Calculated properties

| compound | space group | system | theory | remark | result |
|---|---|---|---|---|---|
| MgZn5Se3Te3 | P3m1 | - | LAK | doubtful: the differences between the cells may be largely numerical noise or rounding | hole mass (harmonic mean over directions) 0.322 m_e |
| Nb2CSi | Pmmn | at 12 GPa | PET-MAD-S 1.6 (machine-learned potential) | - | volume 13 Å³/atom |
| Ag3In | P-6m2 | - | PBEsol | - | bulk modulus 97 GPa |
| chalcopyrite lithium indium selenide | - | - | PET-OMat-S (machine-learned potential) | - | volume 27 Å³/atom |